Task: estimate the PBE result for Fe2MnNiB4 [Pm] (1 + 1 superlattice).
Answer: total magnetic moment per atom 0.4 μB/atom

Q: What does TPSS give for ZrTiCr₂N₄ [P4/mmm] (1 + 1 superlattice)?
A: The total magnetic moment per atom is 0.7 μB/atom.

Q: What does PBE give for FeCo₃ [Pmm2]?
A: The total magnetic moment per atom is 1.8 μB/atom.

Q: What does LDA give for MnCdAsI [P3m1]?
A: The total magnetic moment per atom is 1.1 μB/atom.

Task: estimate the r2SCAN+D3(BJ) result for a two-dimensional crystal of cobalt dioxide (two layers, turned 180°, O over O).
Answer: total magnetic moment per atom 0.3 μB/atom

Task: estimate the PBEsol result for Ti₂NbVCr₂N₆ [P3̄m1] (2 + 2 superlattice).
Answer: total magnetic moment per atom 0.4 μB/atom

Task: estimate the PBE+D3(BJ) result for a sheet of VTeSe (two layers, parallel, Se over a hollow).
Answer: total magnetic moment per atom 0.3 μB/atom

Task: estimate the LDA result for WVSeSTe₂ [P3m1] (2 + 2 superlattice).
Answer: total magnetic moment per atom 0.1 μB/atom